| Crystal | Symmetry | Case | experiment | Theory | Result |
|---|---|---|---|---|---|
| Ta3Mo4 | I4mm | - | - | PET-OMat-S (machine-learned potential) | G_H 76.65 GPa; E_VRH 206.5 GPa; ΔE relative to I4/mmm 47.24 meV per atom; Poisson's ratio ν_H in the Hill approximation 0.347; longitudinal wave velocity of the polycrystalline aggregate 4.993 km/s; speed of sound (shear waves, polycrystal) 2.415 km/s |
| BaTiO3 | Pm-3m | P = 12 GPa | BaTiO3 (cubic, Pm-3m) at ambient pressure: Young's modulus 120 GPa (ceramic, above Tc), C11 214 GPa, C12 140 GPa, C44 108 GPa (single crystal, paraelectric phase); BaTiO3 (tetragonal, P4mm) at ambient pressure: shear modulus 67 GPa (polycrystal, 293 K) | DFT (PBEsol) | G_H 138.0 GPa; E_VRH 345.4 GPa; elastic tensor component C11 413.1 GPa; elastic tensor component C12 141.1 GPa; elastic tensor component C44 139.3 GPa |
| TiAg5 | P4/mmm | - | - | EAM (force field) | G_H 30.01 GPa; E_VRH 82.13 GPa; elastic tensor component C11 163.2 GPa; elastic tensor component C12 61.79 GPa; elastic tensor component C13 91.85 GPa; elastic tensor component C33 120.4 GPa |
| Zn2ScPd3 | P4/mmm | - | - | PET-OMat-S (machine-learned potential) | G_H 33.51 GPa; E_VRH 92.18 GPa; elastic tensor component C11 140.1 GPa; elastic tensor component C12 128.0 GPa; elastic tensor component C13 93.49 GPa; elastic tensor component C33 203.7 GPa |